Computed values

TiF4 [P2_1/c] / DFT-r2SCAN / bandgap (r2SCAN, SOC not included) 5.23 eV
TlBS2 [R-3m] / DFT-r2SCAN / bandgap (r2SCAN, SOC not included) 2.09 eV
H2ClI [Cm] / DFT-r2SCAN / bandgap (r2SCAN, SOC not included) 4.18 eV
LiNH7B [Pnma] / DFT-r2SCAN / bandgap (r2SCAN, SOC not included) 6.39 eV
Mo2CaSrO8 [I-4m2] / DFT-r2SCAN / bandgap (r2SCAN, SOC not included) 4.28 eV
C16H15N3OS [P-1] / DFT-r2SCAN / bandgap (r2SCAN, SOC not included) 3.69 eV
As2Se5 [Fdd2] / DFT-r2SCAN / bandgap (r2SCAN, SOC not included) 1.83 eV
C10H14N4O2 [Cc] / DFT-r2SCAN / bandgap (r2SCAN, SOC not included) 3.74 eV
Ta2Ag2SrO7 [Immm] / DFT-r2SCAN / bandgap (r2SCAN, SOC not included) 1.45 eV
C8H11N5O4 [P-1] / DFT-r2SCAN / bandgap (r2SCAN, SOC not included) 3.57 eV
Cs6Au2H3Cl [C2/m] / DFT-r2SCAN / bandgap (r2SCAN, SOC not included) 1.56 eV
C10H10N2O3 [P-1] / DFT-r2SCAN / bandgap (r2SCAN, SOC not included) 2.40 eV
AuK3O2 [P4_2/mnm] / DFT-r2SCAN / bandgap (r2SCAN, SOC not included) 2.62 eV
Cr4K2O13 [Pc] / DFT-r2SCAN / bandgap (r2SCAN, SOC not included) 2.17 eV
LaSr2NaS4 [P2/m] / DFT-r2SCAN / bandgap (r2SCAN, SOC not included) 2.11 eV
IrYSr3O6 [R-3c] / DFT-r2SCAN / bandgap (r2SCAN, SOC not included) 2.80 eV